| compound | case | method | remark | result |
|---|---|---|---|---|
| amorphous SiO2 film surface with an areal OH density of 4.1/nm² | reaction [C2F3O2]* + Ru(EtCp)2 → EtCp* + [C2F3O2]Ru(EtCp) (Ru(EtCp)2 = bis(ethylcyclopentadienyl)ruthenium) at a full inhibitor layer of CF3COOH (bound by CF3COOH + OH* → C2O2F3* + H2O; 3.4 per nm²), less one molecule per cell,, simulation cell cross-section 1.45 nm² | r²SCAN+rVV10 | not checked against measurements; a higher saddle may lie on the way; from a constrained structure, not a true saddle; one patch of a glass that a learned potential made; the slab has a lower form | saddle-point energy relative to the isolated reactants 1.58 eV; barrier height measured from the adsorbed state 2.43 eV |
| clean TiN(100) | reaction iPrOH → OiPr* + H* (by O-H scission, with the H going to the surface's N; iPrOH = isopropanol), simulation cell cross-section 1.16 nm² | rev-vdW-DF2//r²SCAN+rVV10 | r2SCAN+rVV10 missed its lab check on barriers | saddle-point energy relative to the isolated reactants -0.44 eV |
| bare W(110) | reaction [C5H14NSi]* + Mo(NtBu)2(NMe2)2 → NMe2* + [C5H14NSi]Mo(NtBu)2(NMe2)* (Mo(NtBu)2(NMe2)2 = bis(tert-butylimido)bis(dimethylamido)molybdenum) at a full inhibitor layer of (dimethylamino)trimethylsilane (bound by SiMe3(NMe2) → SiC5H14N* + ½ H2; 2.0 per nm²), 1.48 nm² cell | rev-vdW-DF2//r²SCAN+rVV10 | not checked against measurements | saddle-point energy relative to the isolated reactants 1.74 eV; reaction energy from the separated reactants to the adsorbed products 0.24 eV |
| pristine Co(0001) | reaction Ru(tmm)(CO)3 → C7H5O3Ru* + H* (by C-H scission; Ru(tmm)(CO)3 = tricarbonyl(trimethylenemethane)ruthenium) at a full inhibitor layer of bis(dimethylamino)dimethylsilane (bound by SiMe2(NMe2)2 → SiC6H17N2* + ½ H2; 0.7 per nm²), simulation cell cross-section 1.47 nm² | rev-vdW-DF2//r²SCAN+rVV10 | not checked against measurements | saddle-point energy relative to the isolated reactants -1.71 eV; barrier height measured from the adsorbed state 0.46 eV; shift of the transition-state energy by the inhibitor, inhibited less uninhibited surface, each at its best site 0.48 eV; reaction energy from the separated reactants to the adsorbed products -2.17 eV |